DFT results

Formula  Space group  Theory  Remark  Energy of mixing from TiCuAl5 and TiNiAl5 in the R3m structure [meV/atom]
Ti₂CuNiAl₁₀  No. 6  mBEEF  doubtful: it includes the strain energy of another functional's geometry  2.131